DFT results

| Crystal | Symmetry | System | Theory | Remark | Result |
|---|---|---|---|---|---|
| HfBeSi | P63/mmc | r2SCAN structure | LAK + Boltzmann transport with a constant mean free path | the same calculation in r2SCAN missed its lab check | apparent carrier concentration from the magnitude of the mean Hall coefficient at 295 K 1.38 ×10²² cm⁻³; Hall mobility at 295 K normalized to a 1 nm mean free path 1.08 cm²/(V s) |
| cyclic surface species [CH2CH2CH2CH2CHCH] on the Al termination of RuAl(100) | - | - | rev-vdW-DF2 | this method missed its lab check on binding energies | adsorption Gibbs free energy ΔG_ads(T, p) at T = 200 °C and p = 10 Pa, harmonic approximation 0.44 eV; adsorption Gibbs free energy ΔG_ads(T, p) at T = 300 °C and p = 10 Pa, harmonic approximation 0.71 eV; adsorption Gibbs free energy ΔG_ads(T, p) at T = 400 °C and p = 10 Pa, harmonic approximation 0.98 eV |